Computed values

DFT-PBE gives the (11-20) surface of CsSbF6 [R-3] (11.3 Å film) (remark: doubtful: it includes the strain energy of another functional's geometry) a surface energy of 0.0 J/m2. DFT-PBE gives the (101̄0) surface of delta-AuSn [P6₃/mmc, hexagonal] (7.6 Å thin film) a surface energy of 0.5 J/m2. DFT-PBE gives the (100) surface of D023 HfAl₃ (9.8 Å thin film) (remark: doubtful: it includes the strain energy of another functional's geometry) a surface energy of 1.7 J/m2. PET-OMat-S (machine-learned potential) predicts that the (100) surface of SnPtTe₄ [C2/m, monoclinic] (16.4 Å thin film) has a surface energy of 0.0 J/m2. DFT-PBEsol predicts that the (112̄0) surface of In₂NSb [R3m, rhombohedral] (3.9 Å thin film) has a surface energy of 0.2 J/m2. PET-OMAD-S (machine-learned potential) gives the (101̄0) surface of D019 Mg₀.₇₅Cd₀.₂₅ (10.9 Å thin film) a surface energy of 0.6 J/m2. MS2 gives the (11-20) surface of LiSbTe2 [R-3m] (8.5 Å film) (remark: doubtful: it includes the strain energy of another functional's geometry) a surface energy of 0.3 J/m2. DFT (LDA) predicts that the (110) surface of RuIr [P4/mmm, tetragonal] (3.8 Å thin film) (remark: doubtful: it includes the strain energy of another functional's geometry) has a surface energy of 3.5 J/m2. revPBE gives the (100) surface of ordered GaAs₀.₂Sb₀.₈ [I4̄m2, tetragonal] (6.5 Å thin film) (remark: doubtful: it includes the strain energy of another functional's geometry) a surface energy of 0.4 J/m2. PET-MAD-S 1.6 (machine-learned potential) gives the (100) surface of stishovite (SiO₂) [P4₂/mnm, tetragonal] (4.2 Å thin film) a surface energy of 1.2 J/m2. Measurements on SiO2 (phase not stated) find a mean surface energy of 0.3 J/m². PET-MAD-S 1.6 (machine-learned potential) gives the (010) surface of In2GaAsSb2 [Imm2] (11.4 Å film) a surface energy of 0.3 J/m2. DFT-PBEsol predicts that the (112̄0) surface of Sn₂CGe [R3m, rhombohedral] (3.9 Å thin film) has a surface energy of 0.6 J/m2. PET-OMat-S (machine-learned potential) predicts that the (010) surface of HfTa₂NbC₄ [C2/m, monoclinic] (7.9 Å thin film) has a surface energy of 3.0 J/m2. DFT-PBEsol predicts that the (001) surface of Fe [Fm3̄m, cubic] (8.5 Å thin film) (remark: doubtful) has a surface energy of 3.9 J/m2. In experiments on Fe (phase not stated), the mean surface energy is 2.1 J/m² (generally measured just below melting point). DFT-PBEsol predicts that the (001) surface of rock-salt ScN [Fm-3m] (13.4 Å film) has a surface energy of 1.3 J/m2. PBEsol+D3 gives the (110) surface of zinc-blende TlBi (19.4 Å thin film) (remark: doubtful: it includes the strain energy of another functional's geometry) a surface energy of 0.4 J/m2.